[HSE06] monoclinic ZrO2 (P21/c), La on Zr's site next to Si on Zr's site, charge 0, spin 1/2, about C1 symmetry, nucleus: O with 1 O at 2.13 Å and 3 Zr at 2.19 to 2.27 Å, with the most spin (remark: a lower, rearranged state exists): local p-channel spin population (PAW-sphere projection) = 0.593 electrons
[r2SCAN+rVV10] a shorted capacitor of tetragonal (P4mm) BaTiO3 (001) on SrO-ended SrRuO3(001) and under Au(001), 17 cation planes thick, ending in TiO2, cubic perovskite SrRuO3 and fcc Au strained to fit the film, abrupt single-domain model, polarized away from the top interface, planes counted from the interface that the polarization points away from (remark: not checked against measurements): Fermi-level density of states of cation layer 7 = 6.6e-05 per eV per cation, Fermi-level density of states of cation layer 8 = 7.6e-07 per eV per cation, Fermi-level density of states of cation layer 9 = 4.6e-05 per eV per cation, Fermi-level density of states of cation layer 10 = 8.2e-07 per eV per cation, Fermi-level density of states of cation layer 11 = 8.3e-05 per eV per cation, Fermi-level density of states of cation layer 12 = 3.1e-06 per eV per cation
[r²SCAN] rock salt AlN with Mg on 12.5% of the cation sites and compensating vacancies on 4.17% of the N sites, stress-free, one quasi-random Al42Mg6N46 cell (remark: not checked against measurements): a = 4.086 Å
[r²SCAN] α-aluminium oxide (R-3c), H–F defect pair (H_i–F_O), net magnetization 1 μB (q = -1), 0 μB (q = -2), metastable geometry for q = -1 (remark: one charge is never the lowest (negative U); it has rearranged away from the named sites): mass-weighted atomic displacement between the relaxed -1 and -2 charge states = 3.17 amu^½ Å, largest atom displacement on changing charge state, -1/-2 = 0.43 Å